intermetallic YNi2Zn10 (space group Fmmm, orthorhombic)
functional: r2SCAN
Im ε_inter at ħω = 3 eV: 16
Im ε_inter at ħω = 5 eV: 7.3

rubidium uranium zirconium sulfide Rb3U3ZrS8 (space group R-3m, rhombohedral)
functional: r2SCAN+rVV10
4p-projected electron count per Rb site in the occupied bands: 6.0
centroid of the occupied Rb 4p PDOS (EF = 0): -12.44 eV
6d-projected electron count per U site in the occupied bands: 2.2
5f-projected electron count per U site in the occupied bands: 3.0
centroid of the occupied U 5f PDOS (EF = 0): -0.94 eV
4d-projected electron count per Zr site in the occupied bands: 2.6